Calculated properties

r2SCAN meta-GGA run on intermetallic SrAuZn₂Sn [I4mm] finished: ε1 at 633 nm = 1.3, imaginary permittivity ε″ at 633 nm = 23
r2SCAN+rVV10 run on KZrPS₅ [C2/m] finished: energy separation between the two highest valence bands = 0.02 eV
r2SCAN meta-GGA run on intermetallic MgZnAl [Pnma] finished: principal component of the electric field gradient at the magnesium site = 0.12 ×10²¹ V/m², Mg-site field-gradient asymmetry parameter = 0.70, Mg quadrupolar coupling magnitude = 0.586 MHz, highest Mg NQR frequency = 0.163 MHz, principal component of the electric field gradient at the zinc site = 3.24 ×10²¹ V/m², Zn-site field-gradient asymmetry parameter = 0.40
r2SCAN meta-GGA run on intermetallic NiRhSn₂ [P3̄m1] finished: modulus of rigidity = 49.9 GPa, Young's modulus = 133 GPa, Poisson's ratio = 0.33, mass density = 9.16 g cm⁻³, bulk modulus = 133 GPa, universal anisotropy = 1.7